At the r2SCAN+rVV10 level, CH3N3O2S [P-1] shows an electron band mass of 4.56 mₑ.

At the r2SCAN meta-GGA level, Ti₂Si₅C₇ [R3m] ((0001) biaxial strain, ε = -2.25%) shows an electron band mass of 0.55 mₑ.

At the r2SCAN meta-GGA level, AlBiO₃ [C2/m] ((001) biaxial strain, ε = -1%) shows an electron band mass of 0.72 mₑ.

At the r2SCAN meta-GGA level, In4PAs3 [Amm2] (remark: doubtful: the gap is so narrow that the bands may be inverted) shows an electron band mass of 0.02 mₑ.